First-principles data

When a neutral F vacancy (11-fold site) in CaF2 (space group P-62m) (54-atom cell) is calculated with r2SCAN+D3(BJ)-ATM, the total spin moment m$_s$ of the cell is 1 μ_B and the maximum local spin moment is 0.031 μ_B.

When Hf substituting for Sc in Sc3MoO6 (space group R-3) (1 in 12) is calculated with r2SCAN (remark: doubtful: two programs disagree under PBEsol), the total spin moment m$_s$ of the cell is 11 μ_B.

We ran r2SCAN on silicon on the nitrogen site in KNCO (space group No. 160) (1 of 16 replaced) and found that its total spin moment m$_s$ of the cell is 1 μ_B and its maximum local spin moment is 0.104 μ_B.

When molybdenum on the yttrium site in β-Y$_2$Si$_2$O$_7$ (1 of 6 replaced) is calculated with r2SCAN+rVV10, the total spin moment m$_s$ of the cell is 3 μ_B and the maximum local spin moment is 1.980 μ_B.

We ran PBEsol on hafnium on the magnesium site in chalcopyrite MgSiP$_2$ (1 of 10 replaced) (remark: doubtful: two programs disagree under PBEsol) and found that its total spin moment m$_s$ of the cell is 1.63 μ_B and its maximum local spin moment is 0.575 μ_B.

We ran PBEsol on a neutral mercury vacancy defect (site 1 of 4) in Hg$_2$BeTe$_3$ (space group No. 156) (36-atom supercell) (remark: doubtful) and found that its total spin moment m$_s$ of the cell is 0.187 μ_B and its maximum local spin moment is 0.014 μ_B.

When indium on the germanium site in clinopyroxene ZnCaGe$_2$O$_6$ (1 of 8 replaced) is calculated with PBEsol, the total spin moment m$_s$ of the cell is 1 μ_B and the maximum local spin moment is 0.223 μ_B.

We ran PBEsol+SOC on Re substituting for Te in alpha-TeO2 (space group P41212) (1 in 8) (remark: doubtful: the moment doesn't fit the electron count, so bands are partly filled on this k-mesh) and found that its total spin moment m$_s$ of the cell is 2.817 μ_B, its maximum local spin moment is 2.086 μ_B and its max. abs. orbital moment on a single atom is 0.182 μ_B.